Relaxed structures from a DFT study of the aqueous cleavage of the Si-H bond of Si(SiH3)(OH)2-H (a cluster model of silicon) by NH2O⁻; 3 further explicit waters

They can include metastable forms and fragments. Learned potentials proposed many of the starting structures.

The reactants' complex (14 H, 1 N, 6 O and 2 Si atoms, charge -1, singlet), relaxed in B3LYP-D4 in a continuum of water:
23
pbc="F F F"
O -0.455 0.228 -0.883
Si 1.024 0.857 -0.998
O 1.178 2.22 -0.049
Si 2.636 -0.717 -0.279
H 1.36 1.318 -2.38
O -1.508 0.782 1.453
N -0.614 1.754 1.996
O -0.983 -1.911 2.171
O -0.864 -2.368 -0.594
O -2.327 0.839 -2.66
H -0.673 -1.394 -0.757
H -1.177 -0.955 2.072
H 2.406 -1.098 1.145
H 2.598 -1.979 -1.075
H 4.03 -0.193 -0.368
H -1.198 2.545 2.284
H 0.607 2.158 0.774
H -0.897 -2.207 1.237
H -1.144 0.578 0.53
H -0.115 -2.845 -0.981
H -0.239 1.348 2.86
H -2.042 0.432 -3.491
H -1.604 0.609 -2.005

The products' complex (14 H, 1 N, 6 O and 2 Si atoms, charge -1, singlet), relaxed in B3LYP-D4 in a continuum of water:
23
pbc="F F F"
O -0.243 -1.405 -0.011
Si 0.307 -0.473 1.144
O 0.369 -1.3 2.589
Si -0.891 1.545 1.419
H -3.155 -0.896 2.447
O 1.941 -0.043 0.955
N 2.215 0.721 -0.233
O 1.425 -2.167 -1.947
O 0.261 1.561 -2.157
O -1.737 -0.417 -1.926
H 0.817 -1.877 -1.207
H 0.656 -0.808 3.374
H -2.086 1.626 0.537
H -1.373 1.696 2.822
H -0.044 2.736 1.129
H 2.749 1.531 0.094
H 2.875 0.148 -0.768
H -3.129 -1.053 1.703
H 1.485 -1.392 -2.525
H 0.897 1.254 -1.465
H -0.46 0.893 -2.142
H -1.678 -1.054 -2.653
H -1.201 -0.827 -1.177

An intermediate (14 H, 1 N, 6 O and 2 Si atoms, charge -1, singlet), relaxed in B3LYP-D4 in a continuum of water:
23
pbc="F F F"
O -2.49 1.143 2.049
Si -1.025 0.521 1.26
O -1.836 -0.691 0.361
Si -0.564 2.608 0.229
H -0.527 0.083 2.604
O 0.564 -0.04 0.532
N 0.999 -1.355 0.881
O 1.404 -0.017 -2.034
O -1.197 -1.125 -2.31
O 3.001 -2.098 -0.856
H -3.102 1.622 1.47
H -2.779 -0.752 0.573
H -1.824 3.319 -0.152
H 0.127 3.521 1.19
H 0.288 2.587 -0.994
H 1.168 -1.355 1.895
H 0.202 -1.986 0.732
H 2.065 -0.729 -1.922
H 1.08 0.111 -1.103
H -1.452 -0.983 -1.37
H -0.277 -0.785 -2.35
H 2.329 -1.848 -0.15
H 3.846 -1.751 -0.535

An intermediate (14 H, 1 N, 6 O and 2 Si atoms, charge -1, singlet), relaxed in B3LYP-D4 in a continuum of water:
23
pbc="F F F"
O 0.401 0.057 -1.156
Si -0.989 0.534 -0.404
O -1.691 -0.717 0.356
Si -2.47 1.586 -1.881
H -0.504 -2.651 0.954
O -0.586 1.786 0.636
N 0.309 1.464 1.722
O 1.274 -1.197 2.207
O 0.789 -2.582 -1.158
O 2.886 1.075 -0.444
H 0.587 -0.925 -1.222
H -1.156 -1.589 0.633
H -3.689 2.062 -1.174
H -1.829 2.754 -2.544
H -2.889 0.626 -2.937
H -0.168 1.818 2.556
H 1.118 2.077 1.58
H 0.623 -1.795 1.761
H 0.928 -0.29 2.02
H 0.295 -2.71 -0.285
H 1.711 -2.806 -0.957
H 3.055 0.685 0.427
H 1.996 0.736 -0.69
